Calculated properties

orthorhombic Sc5Rh2In4 (Pbam, no. 55), r2SCAN structure, axes c < a < b
functional: r²SCAN + spin-orbit coupling + Boltzmann transport with a constant mean free path
remark: not checked against measurements
orbital contribution to the transverse MR ratio (3-axis avg., B·λ = 100 T·nm): 4.5 %
orbital contribution to the transverse MR ratio (3-axis avg., B·λ = 1000 T·nm): 87 %
ordinary (orbital) longitudinal magnetoresistance averaged over three axes at a field–mean-free-path product of 100 T nm: 1.0 %
ordinary (orbital) longitudinal magnetoresistance averaged over three axes at a field–mean-free-path product of 1000 T nm: 12 %